Simulation summary

pair of neutral H and Xe atoms in vacuum, state: lowest found, energy reference: free atoms
functional: scalar-relativistic CCSD(T)
remark: not checked against measurements
interaction energy ΔE_int at 0.6 Å: 85.69 eV
interaction energy ΔE_int at 0.7 Å: 54.53 eV
interaction energy ΔE_int at 0.8 Å: 35.11 eV
interaction energy ΔE_int at 0.9 Å: 22.85 eV
interaction energy ΔE_int at 1 Å: 15.17 eV
interaction energy ΔE_int at 1.1 Å: 10.39 eV

pair of neutral Ca and Ge atoms in vacuum, state: lowest found, energy reference: free atoms
functional: scalar-relativistic ωB97M-V
remark: not checked against measurements
interaction energy ΔE_int at 1.1 Å: 70.44 eV
interaction energy ΔE_int at 1.2 Å: 46.50 eV
interaction energy ΔE_int at 1.3 Å: 30.88 eV
interaction energy ΔE_int at 1.4 Å: 20.72 eV
interaction energy ΔE_int at 1.5 Å: 14.06 eV
interaction energy ΔE_int at 1.6 Å: 9.622 eV